Simulation summary

Within rev-vdW-DF2//r²SCAN+rVV10, the reaction O-Hf(C5H5)2Cl* + H2O → O-Hf(C5H5)2(OH)* + HCl (co-reactant's ligand exchange; following O-H* + HfCp2Cl2 → O-Hf(C5H5)2Cl* + HCl; the grafted Hf is bonded to one O of the surface) on OH-terminated α-cristobalite SiO2(101), 4.9 single SiOH/nm² (1.63 nm² cell) (remark: not checked against measurements) is found to have an adsorption energy before reaction, E(adsorbed) − E(separated) of -0.68 eV, an E(separated products) − E(separated reactants) of 0.50 eV, an E_rxn with the gaseous product still adsorbed, relative to the separated reactants of 0.35 eV and a desorption energy of the gaseous product of 0.15 eV.

Within rev-vdW-DF2//r²SCAN+rVV10, the reaction Ge-H* + ZnEt2 → Ge-ZnEt* + C2H6 (ligand exchange on a hydrogen-ended surface) on Ge(100)-(2×1), with one H on each dimer atom (1.28 nm² cell) (remark: not checked against measurements) is found to have an adsorption energy before reaction, E(adsorbed) − E(separated) of -0.45 eV, an E(separated products) − E(separated reactants) of -1.29 eV, an E_rxn with the gaseous product still adsorbed, relative to the separated reactants of -1.45 eV and a desorption energy of the gaseous product of 0.17 eV.

The reaction SiCl2(g) + H* → SiHCl2* (insertion in a surface bond) at a surface Si atom on H-covered 4H-SiC(11-20) (1.07 nm² cell) was studied in r²SCAN+rVV10 (remark: not checked against measurements), where its adsorption energy before reaction, E(adsorbed) − E(separated) equals -0.59 eV and its reaction energy ΔE, separated reactants → product equals -1.66 eV.

Within r²SCAN+rVV10, the etch step (*Ge)(*Si)SiF2 + HF(g) → (*Ge)SiF3 + *SiH (HF breaking the Si-Si back bond; once the site has reacted with 1 F2) on Si0.5Ge0.5(100)-(2×1), with one F on each dimer atom (at the Si that starts bonded to F at 1.59, F at 1.59, Si at 2.34 and Ge at 2.38 Å, whose 2.34 Å bond breaks, 1.22 nm² cell) (remark: not checked against measurements; one random arrangement of the alloy) is found to have an E_ads = E(surface + reactant) − E(surface) − E(reactant) of -0.53 eV and a ΔE (separated reactants → product) of -1.31 eV.

The ligand transfer F* + Zn(C2H5)2 → C2H5* + ZnF(C2H5), which hands C2H5 to a top Hf atom (originally bonded to 5 F and 1 O) on amorphous HfO2 with 6.7 F/nm² (1.19 nm² cell) was studied in ωB97M-V//r²SCAN+rVV10 (remark: not checked against measurements; one patch of a glass that a learned potential made; the surface is metastable, as it has a lower form), where its E_ads of the reactant prior to reaction (more negative = stronger binding) equals -1.15 eV, its energy of reaction between the separated reactants and the separated products equals 1.04 eV, its energy change from the separated reactants to the products as adsorbed, desorption not included equals -0.24 eV and its product desorption energy equals 1.28 eV.

The reaction NH3(g) → NH2* + H* (dissociative adsorption) at neighbouring atoms of two dimers in one row (bare Si and bare Si) on clean silicon (001) surface with a 2×1 reconstruction (2.36 nm² cell) was studied in rev-vdW-DF2//r²SCAN+rVV10 (remark: not checked against measurements), where its adsorption energy before reaction, E(adsorbed) − E(separated) equals -1.47 eV.

Within HSE06-D3(BJ)//r²SCAN+rVV10, the reaction Ga(C2H5)3(g) → Ga(C2H5)2* + C2H5* (dissociative adsorption) at the two atoms of one dimer (bare As and bare As) on pristine GaAs(001) c(4×4)β (the dimer is the middle one of its block, 1.28 nm² cell) (remark: not checked against measurements) is found to have an adsorption energy before reaction, E(adsorbed) − E(separated) of -1.02 eV and a reaction energy ΔE, separated reactants → product of -1.85 eV.

The reaction SiH2Cl2(g) → SiH2Cl* + Cl* (dissociative adsorption; SiH2Cl goes to the P atom and Cl to the Si atom) at the two atoms of one dimer (bare Si and bare P) on otherwise H-covered Si(001)-2×1 (2.36 nm² cell) was studied in HSE06-D3(BJ)//r²SCAN+rVV10 (remark: not checked against measurements), where its adsorption energy before reaction, E(adsorbed) − E(separated) equals -0.50 eV.

The reaction AsH3(g) → AsH2* + H* (dissociative adsorption; AsH2 goes to the Ga atom and H to the Si atom) at the two atoms of one dimer (bare Si and bare Ga) on clean silicon (001) surface with a 2×1 reconstruction (2.36 nm² cell) was studied in rev-vdW-DF2//r²SCAN+rVV10 (remark: not checked against measurements; the adsorbed state is at another site), where its adsorption energy before reaction, E(adsorbed) − E(separated) equals -0.77 eV.

The etch step (*N)2(*NH)SiF + H2O(g) → (*N)2SiF(OH)···*NH2 (H2O adding across the Si-N back bond (to *NH)) on (0001)-oriented β-Si3N4 capped with F and NH at respective areal densities of 6.0 and 6.0 per nm² (1.50 nm² cell) was studied in HSE06-D3(BJ)//r²SCAN+rVV10 with a ωB97M-V cluster correction (remark: not checked against measurements), where its E_ads = E(surface + reactant) − E(surface) − E(reactant) equals -0.37 eV and its ΔE (separated reactants → product) equals 0.66 eV.

Within rev-vdW-DF2//r²SCAN+rVV10, the reaction NH2(g) + H* → NH3(g) (abstraction by a radical) at a surface Al atom on hydrogen-terminated AlN(0001) surface (H on three top atoms in four, 1.00 nm² cell) (remark: not checked against measurements) is found to have an adsorption energy before reaction, E(adsorbed) − E(separated) of -2.50 eV, an E(separated products) − E(separated reactants) of -1.25 eV, an E_rxn with the gaseous product still adsorbed, relative to the separated reactants of -3.68 eV and a desorption energy of the gaseous product of 2.43 eV.

Within rev-vdW-DF2//r²SCAN+rVV10, the reaction Ga(CH3)3(g) + H* → Ga(CH3)2* + CH4(g) (exchange with a surface group; the molecule's C atom bonds to the surface group's H atom, and the rest of the molecule stays on the surface) at a surface P atom on H:In0.5Ga0.5P(001)-2×2 (one H on each dimer, 1.28 nm² cell) (remark: not checked against measurements; one random arrangement of the alloy) is found to have an adsorption energy before reaction, E(adsorbed) − E(separated) of -0.85 eV, an E(separated products) − E(separated reactants) of -1.02 eV, an E_rxn with the gaseous product still adsorbed, relative to the separated reactants of -1.19 eV and a desorption energy of the gaseous product of 0.17 eV.